Computed values

HSE06 gives an As dangling bond (backed by one Al, one Ga and one In) near the interface of Al$_{2}$O$_{3}$ on As-terminated In$_{0.5}$Ga$_{0.5}$As(001) (1.0 Å into the In0.5Ga0.5As from interface 2, the lower As-terminated (001) face of In0.5Ga0.5As against Al2O3, total charge 0, reaction: As-H + HF → As-F + H2) (remark: one path at one site in one model; an end point may not be fully relaxed; the path dips below its start; not checked against measurements) an initial-state energy EIS referenced to the isolated neutral passivated dangling bond and HF(g) of 0.11 eV.